First-principles data

orthorhombic BaCaCeO4 (Pmc21, No. 26) by r2SCAN meta-GGA → calculated band gap 2.47 eV
hexagonal CaBeSi (P-6m2, No. 187) by r2SCAN+rVV10 → energy of formation -0.38 eV per atom
orthorhombic CsGaP2 (Cmme, No. 67) by r2SCAN meta-GGA → energy of formation -0.52 eV per atom
(0001)-oriented rhombohedral Cs6HgTl6Ge6 surface (R-3, No. 148) by DFT (PBEsol) (remark: perhaps lowered by a distortion) → surface energy 0.18 J/m²
rhombohedral NaWN2 (R-3m, No. 166) by r2SCAN, from the optical spectrum → plasma energy of the free electrons 4.91 eV
tetragonal Be5PdTe6 (P42/mmc, No. 131) by HSE06 hybrid DFT → calculated least direct gap 2.13 eV
ScNiZnAl (F-43m) by r2SCAN meta-GGA → net moment 0.00 μB per atom
hexagonal Be4B6O12S (P63mc, No. 186) by DD-r2SCANH → excess of the least direct gap over the band gap by DD-r2SCANH 0.44 eV
trigonal SnBi2Sb2 (P3m1, No. 156) by r2SCAN+rVV10 → plasma frequency along a 3.25 eV, plasma frequency along b 3.25 eV, plasma frequency along c 2.98 eV, highest plasma frequency of any direction 3.25 eV
rhombohedral SrPt2Al (R-3m, No. 166) by r2SCAN meta-GGA → logarithmic mean energy of the phonons that couple in r2SCAN 11.4 meV, product of λ and the phonons' mean square energy in r2SCAN 82 meV²
(10-18)-oriented hexagonal Ti5GeN4 surface (P63/mmc, No. 194) by r2SCAN meta-GGA → work function 3.65 eV
TlSe-type TlInTe2, temperature: 600, bands: hse06, carriers: electrons, doping: 19 by AMSET without the carriers' screening of phonons (r2SCAN's bands fitted to HSE06's, with spin-orbit coupling) → mobility of electrons at 600 K by AMSET 27 cm²/(V s), mobility of electrons at 600 K by AMSET along the second-best axis 24 cm²/(V s), share of polar phonons in the pure crystal's scattering of electrons at 600 K 98 %, rate at which polar phonons scatter electrons in the pure crystal at 600 K 185.2 per ps, mobility with 10¹⁹ electrons per cm³ at 600 K by AMSET 26 cm²/(V s), conductivity with 10¹⁹ electrons per cm³ at 600 K by AMSET 42 S/cm
(112)-oriented tetragonal Ca2AuIn8 surface (P4/mmm, No. 123) by r2SCAN meta-GGA → work function 3.78 eV
triclinic CsTl3Sn4S6 (P-1, No. 2) by DD-r2SCANH with spin-orbit coupling → calculated band gap 1.81 eV
(100)-oriented orthorhombic In16O17 surface (Amm2, No. 38) by r2SCAN meta-GGA → surface energy 0.71 J/m²
YThH4 (P4/mmm), spin-orbit: if heavy by the Boltzmann equation for a metal (r2SCAN, scaled by Ziman's formula, with PBEsol's spin-orbit correction) → phonon-limited resistivity at 77 K by Ziman's formula in r2SCAN, with any correction for spin-orbit coupling 2.00 μΩ cm
monoclinic Tm9Cr3Sb4O28 (P2, No. 3) by r2SCAN+U → energy of formation -3.10 eV per atom
monoclinic Na2ZnPbSn4 (Cc, No. 9) by Boltzmann equation in r2SCAN → share of the lattice thermal conductivity that is tunnelling between modes at 300 K by the Boltzmann equation in r2SCAN 20.00 %, ratio of the best direction's lattice thermal conductivity to the worst's at 300 K by the Boltzmann equation in r2SCAN 1.14, lattice thermal conductivity in its worst direction at 300 K by the Boltzmann equation in r2SCAN 0.71 W/(m K), mean width of the phonons, as a share of their frequency, at 300 K by the Boltzmann equation in r2SCAN 4.20 %, mean lattice thermal conductivity at 300 K by the Boltzmann equation in r2SCAN 0.75 W/(m K)
tetragonal ScAl7As (P4/nmm, No. 129), spin-orbit: if heavy by r2SCAN meta-GGA → resistivity at 300 K of a square wire 8 nm wide in r2SCAN, with any correction for spin-orbit coupling 15.2 μΩ cm
LaAgTi2O6 (R32) by r2SCANh → net moment 0.00 μB per atom
orthorhombic TiTaIrPtGe2 (Pmm2, No. 25) by HSE06 hybrid DFT → energy of formation -0.89 eV per atom
rhombohedral Hg2W3MoSe6S2 (R-3m, No. 166) by r2SCAN+rVV10 → volume 21.2 Å³ per atom
Mo3Tc2Si3 (Fmmm) by r2SCAN meta-GGA → bulk modulus 262 GPa
hexagonal RbPrCdS3 (P63mc, No. 186), carriers: electrons by a model fitted to full electron-phonon transport (PBEsol, on bands fitted to HSE06's) → best power factor with electrons, as a mean over directions, by a model fitted to full matrix elements 2.1 μW/(cm K²)
tetragonal Ca2CuN2 (I4/mmm, No. 139) by r2SCAN meta-GGA → density 3.70 g/cm³, energy above competing phases 31 meV/atom, cohesive energy 4.23 eV/atom, states at Fermi level 0.52 per eV per atom
monoclinic SiO(O2) (C2/c, No. 15) by HSE06 hybrid DFT → calculated least direct gap 6.31 eV
tetragonal TlAuSe2 (I-42d, No. 122) by r2SCAN+rVV10 → net moment 0.00 μB per atom
rhombohedral SrSn2P2 (R-3m, No. 166) by r2SCAN+rVV10 → density 4.99 g/cm³, energy above competing phases -25 meV/atom, cohesive energy 3.82 eV/atom
In2GeTe (I-42d) by Boltzmann equation in r2SCAN+rVV10 → share of the lattice thermal conductivity that is tunnelling between modes at 300 K by the Boltzmann equation in r2SCAN 1.86 %, ratio of the best direction's lattice thermal conductivity to the worst's at 300 K by the Boltzmann equation in r2SCAN 1.15, lattice thermal conductivity in its worst direction at 300 K by the Boltzmann equation in r2SCAN 4.90 W/(m K), mean width of the phonons, as a share of their frequency, at 300 K by the Boltzmann equation in r2SCAN 1.04 %, mean lattice thermal conductivity in r2SCAN with dispersion forces at 300 K 5.39 W/(m K)
hexagonal YCd2ZnP3 (P63/mmc, No. 194) by DFT (PBEsol) → volume 21.3 Å³ per atom
trigonal YSc2Se3 (P-3m1, No. 164) by isotropic Eliashberg theory in PBEsol → superconducting temperature by isotropic Eliashberg theory 6.0 K
Cs3SbTe4 (Pnma), (012) surface by r2SCAN+rVV10 → surface energy 0.24 J/m²